BiTi₆Zn in Pm-3, neutral bismuth-on-zinc antisite (Bi_Zn), 32-atom cell, from the pure elements
functional: DFT (r2SCAN)
formation energy E_f: -0.22 eV

BaAg3Sb2 in C2/m
functional: HISS
density of electronic states g(E) within roughly 0.4 eV on either side of the Fermi level: 0.175 states/eV per atom

AuBiPd₁₄ in P4/mmm, neutral palladium vacancy (V_Pd) (site 1 of 5), 32-atom cell, from the pure elements
functional: DFT (r2SCAN)
formation energy E_f: 1.11 eV

NbGe2 in P3212, Pt substituting for Ge, 1 in 18
functional: DFT (PBEsol)
density of electronic states g(E) within roughly 0.4 eV on either side of the Fermi level: 0.380 states/eV per atom